Simulation summary

| Formula | Space group | Method | Result |
|---|---|---|---|
| CaAg3Sn3 | R-3 | r²SCAN | Sn-site Vzz 10.0 ×10²¹ V/m²; η of the EFG at Sn 0.80 |
| Zr2Ti5NbCo2 | #127 | r²SCAN | Zr-site Vzz 7.96 ×10²¹ V/m²; η of the EFG at Zr 0.30; absolute value of eQV_zz/h at the zirconium nucleus 33.9 MHz; highest NQR transition frequency for Zr 9.98 MHz; Nb-site Vzz -8.25 ×10²¹ V/m²; η of the EFG at Nb 0.00 |
| TiRuZn4 | #216 | r²SCAN | Ti-site Vzz 0.00 ×10²¹ V/m²; Ru-site Vzz 0.00 ×10²¹ V/m²; Zn-site Vzz -1.60 ×10²¹ V/m²; η of the EFG at Zn 0.00; absolute value of eQV_zz/h at the zinc nucleus 4.71 MHz; highest NQR transition frequency for Zn 1.41 MHz |
| K3CuF7 | #127 | r²SCAN | Cu-site Vzz 11.1 ×10²¹ V/m²; η of the EFG at Cu 0.06; absolute value of eQV_zz/h at the copper nucleus 58.9 MHz; highest NQR transition frequency for Cu 29.5 MHz |
| TlAgBaI4 | #11 | r²SCAN+rVV10 | Tl-site Vzz 7.27 ×10²¹ V/m²; η of the EFG at Tl 0.68; Ag-site Vzz -2.26 ×10²¹ V/m²; η of the EFG at Ag 0.43; Ba-site Vzz 6.68 ×10²¹ V/m²; η of the EFG at Ba 0.74 |
| MnC6N2H4Br2 | #4 | r²SCAN+rVV10 | Mn-site Vzz -2.88 ×10²¹ V/m²; η of the EFG at Mn 0.21; absolute value of eQV_zz/h at the manganese nucleus 23.0 MHz; highest NQR transition frequency for Mn 6.83 MHz |
| CaRhZn4 | #216 | r²SCAN | Ca-site Vzz 0.00 ×10²¹ V/m²; Rh-site Vzz 0.00 ×10²¹ V/m²; Zn-site Vzz -0.96 ×10²¹ V/m²; η of the EFG at Zn 0.00; absolute value of eQV_zz/h at the zinc nucleus 2.83 MHz; highest NQR transition frequency for Zn 0.850 MHz |
| NaGeSbO5 | #15 | r²SCAN | Na-site Vzz 1.69 ×10²¹ V/m²; η of the EFG at Na 0.29; absolute value of eQV_zz/h at the sodium nucleus 4.26 MHz; highest NQR transition frequency for Na 2.16 MHz; Ge-site Vzz -2.40 ×10²¹ V/m²; η of the EFG at Ge 0.37 |
| Pd5Ag2Sn | #139 | r²SCAN | Ag-site Vzz -0.07 ×10²¹ V/m²; η of the EFG at Ag 0.00; Sn-site Vzz -4.20 ×10²¹ V/m²; η of the EFG at Sn 0.00 |
| KNbH2Cl8 | #2 | r²SCAN+rVV10 | K-site Vzz 0.55 ×10²¹ V/m²; η of the EFG at K 0.88; absolute value of eQV_zz/h at the potassium nucleus 0.804 MHz; highest NQR transition frequency for K 0.451 MHz; Nb-site Vzz 3.17 ×10²¹ V/m²; η of the EFG at Nb 0.48 |
| Sc2MgGeC | #123 | r²SCAN | Sc-site Vzz -12.4 ×10²¹ V/m²; η of the EFG at Sc 0.08; absolute value of eQV_zz/h at the scandium nucleus 65.9 MHz; highest NQR transition frequency for Sc 14.1 MHz; Mg-site Vzz -5.08 ×10²¹ V/m²; η of the EFG at Mg 0.00 |
| Mn2FeAl | #47 | r²SCAN | Fe-site Vzz -3.24 ×10²¹ V/m²; η of the EFG at Fe 0.36; Al-site Vzz 0.28 ×10²¹ V/m²; η of the EFG at Al 0.96; absolute value of eQV_zz/h at the aluminum nucleus 0.993 MHz; highest NQR transition frequency for Al 0.264 MHz |
| Cd5TeS4 | #160 | r²SCAN+rVV10 | Te-site Vzz 17.7 ×10²¹ V/m²; η of the EFG at Te 0.00 |
| C10H5Cl4NS2 | P21 | r²SCAN+rVV10 | N-site Vzz -8.66 ×10²¹ V/m²; η of the EFG at N 0.14; absolute value of eQV_zz/h at the nitrogen nucleus 4.28 MHz; highest NQR transition frequency for N 3.36 MHz |
| Rb2BaCeS4 | #74 | r²SCAN+rVV10 | Ba-site Vzz -12.1 ×10²¹ V/m²; η of the EFG at Ba 0.56; absolute value of eQV_zz/h at the barium nucleus 69.2 MHz; highest NQR transition frequency for Ba 36.4 MHz; Ce-site Vzz 11.2 ×10²¹ V/m²; η of the EFG at Ce 0.95 |
| FrMoF4 | P4/mbm | r²SCAN+U | Fr-site Vzz 7.51 ×10²¹ V/m²; η of the EFG at Fr 0.15; Mo-site Vzz -9.76 ×10²¹ V/m²; η of the EFG at Mo 0.00; absolute value of eQV_zz/h at the molybdenum nucleus 5.19 MHz; highest NQR transition frequency for Mo 1.56 MHz |
| Mg2FeF6 | #136 | r²SCAN+U | Mg-site Vzz 0.81 ×10²¹ V/m²; η of the EFG at Mg 0.47; absolute value of eQV_zz/h at the magnesium nucleus 3.88 MHz; highest NQR transition frequency for Mg 1.12 MHz; Fe-site Vzz 18.7 ×10²¹ V/m²; η of the EFG at Fe 0.21 |
| Ba2GeAsP | #11 | r²SCAN+rVV10 | Ge-site Vzz 8.25 ×10²¹ V/m²; η of the EFG at Ge 0.80; absolute value of eQV_zz/h at the germanium nucleus 39.1 MHz; highest NQR transition frequency for Ge 6.17 MHz; As-site Vzz 20.9 ×10²¹ V/m²; η of the EFG at As 0.48 |
| BaAg2In2 | I4/mmm | r²SCAN | Ba-site Vzz 3.29 ×10²¹ V/m²; η of the EFG at Ba 0.00; absolute value of eQV_zz/h at the barium nucleus 18.8 MHz; highest NQR transition frequency for Ba 9.39 MHz; Ag-site Vzz -1.94 ×10²¹ V/m²; η of the EFG at Ag 0.00 |
| K4NaF6 | R-3c | r²SCAN | Na-site Vzz -0.13 ×10²¹ V/m²; η of the EFG at Na 0.00; absolute value of eQV_zz/h at the sodium nucleus 0.328 MHz; highest NQR transition frequency for Na 0.164 MHz; F-site Vzz 7.31 ×10²¹ V/m²; η of the EFG at F 0.08 |
| NdCoSi3 | #107 | r²SCAN | Co-site Vzz -1.78 ×10²¹ V/m²; η of the EFG at Co 0.00; absolute value of eQV_zz/h at the cobalt nucleus 18.1 MHz; highest NQR transition frequency for Co 3.87 MHz |
| La2Y4Sb3N2 | #139 | r²SCAN+rVV10 | La-site Vzz -13.1 ×10²¹ V/m²; η of the EFG at La 0.00; absolute value of eQV_zz/h at the lanthanum nucleus 65.4 MHz; highest NQR transition frequency for La 14.0 MHz; Y-site Vzz -15.7 ×10²¹ V/m²; η of the EFG at Y 0.09 |
| GdFeSb3 | Pbcm | r²SCAN | Fe-site Vzz -3.87 ×10²¹ V/m²; η of the EFG at Fe 0.43 |
| C16H14MnN3O4 | P-1 | r²SCAN+rVV10 | Mn-site Vzz 4.03 ×10²¹ V/m²; η of the EFG at Mn 0.25; absolute value of eQV_zz/h at the manganese nucleus 32.2 MHz; highest NQR transition frequency for Mn 9.53 MHz |